In2AlPSb2 (C2/m, no. 12) | PBEsol | D(E) averaged from about 0.4 eV below to about 0.4 eV above E_F: 0.318 states/eV per atom
WCoGe (P-62m, no. 189), ferromagnetic | PBEsol | D(E) averaged from about 0.4 eV below to about 0.4 eV above E_F: 1.013 states/eV per atom | spin polarisation near the Fermi level: -14.26 % | largest local magnetic moment (spin contribution): 0.694 μ_B